TASK predicts that TiSiO4 (P2/c, No. 13) (remark: doubtful) has an electron effective mass m* of 1.93 m_e.
mBEEF predicts that NaK2Sb (F-43m, No. 216) has an electron effective mass m* of 0.16 m_e.
PBEsol predicts that Al2SSe2 (Imm2, No. 44) has an electron effective mass m* of 0.37 m_e.
WC predicts that ZnMgGeSeS3 (P1, No. 1) has an electron effective mass m* of 0.23 m_e.